Computed values

Formula  Space group  System  Theory  Remark  Result
CaZrP2  R3m  -  optB86b-vdW  -  near-Fermi-level density of states (DOS, window half-width ≈ 0.2 eV) 0.201 states/eV per atom; Fermi-surface average of vF 4.737 10⁵ m/s
(100) CeOBiS2 surface  P4/nmm  thickness t = 4.0 Å  PBEsol  doubtful  near-Fermi-level density of states (DOS, window half-width ≈ 0.2 eV) 1.210 states/eV per atom
YZn2Ga  P63/mmc  -  r2SCAN-L  -  near-Fermi-level density of states (DOS, window half-width ≈ 0.2 eV) 0.177 states/eV per atom
Mg2ScZn  P4mm  (110) surface, 13.3 Å film  vdW-DF  -  near-Fermi-level density of states (DOS, window half-width ≈ 0.2 eV) 0.806 states/eV per atom
Sc2S  P63/mmc  -  PBEsol  -  near-Fermi-level density of states (DOS, window half-width ≈ 0.2 eV) 1.610 states/eV per atom
TiVGe  I4/mmm  -  PBEsol  -  near-Fermi-level density of states (DOS, window half-width ≈ 0.2 eV) 0.565 states/eV per atom; isotropic shear modulus μ (Hill approximation) 63.73 GPa; E_Hill 169.2 GPa; elastic tensor component C11 198.1 GPa; elastic tensor component C12 176.3 GPa; elastic tensor component C13 100.0 GPa
(110) IrRhCoAl3 surface  P4mm  thickness t = 8.3 Å  r2SCAN  -  near-Fermi-level density of states (DOS, window half-width ≈ 0.2 eV) 0.361 states/eV per atom; DOS spin polarization near EF -21.09 %; highest spin magnetic moment among all atomic sites 1.193 Bohr magnetons
(11-20) TaMo3C2N2 surface  P-6m2  thickness t = 5.8 Å  r2SCAN+SOC  -  near-Fermi-level density of states (DOS, window half-width ≈ 0.2 eV) 0.601 states/eV per atom
(10-10) MgLaZn surface  P-62m  thickness t = 19.1 Å  r2SCAN  -  near-Fermi-level density of states (DOS, window half-width ≈ 0.2 eV) 0.915 states/eV per atom
(010) La3Pd2Au3 surface  Cmcm  thickness t = 10.5 Å  r2SCAN  -  near-Fermi-level density of states (DOS, window half-width ≈ 0.2 eV) 0.727 states/eV per atom
(110) Mn5FeCo4 surface  P4/mmm  thickness t = 7.9 Å  PBEsol  doubtful  near-Fermi-level density of states (DOS, window half-width ≈ 0.2 eV) 1.070 states/eV per atom; DOS spin polarization near EF 30.26 %; highest spin magnetic moment among all atomic sites 3.185 Bohr magnetons
(10-10) IrCo4Pt surface  P-3m1  thickness t = 9.0 Å  PBEsol  -  near-Fermi-level density of states (DOS, window half-width ≈ 0.2 eV) 1.186 states/eV per atom; DOS spin polarization near EF -48.99 %; highest spin magnetic moment among all atomic sites 1.986 Bohr magnetons